PBEsol gives niobium silicide (Nb2Si) in I4/mcm, #140 (cell parameters taken from Zr2Si) a N(E) within ~0.2 eV of EF of 0.748 states/eV per atom.
HSEsol gives Cs3O4F in I4/mmm, #139 (cell parameters taken from Rb3O4F) a N(E) within ~0.2 eV of EF of 0.670 states/eV per atom.
HSE06 predicts that hafnium tantalum carbide (HfTaC2) in R-3m, #166 has a N(E) within ~0.2 eV of EF of 0.231 states/eV per atom and an average vF of 8.940 10⁵ m/s.
TM predicts that TiCu2Pt intermetallic in P4mm, #99 has a N(E) within ~0.2 eV of EF of 0.786 states/eV per atom and an average vF of 3.191 10⁵ m/s.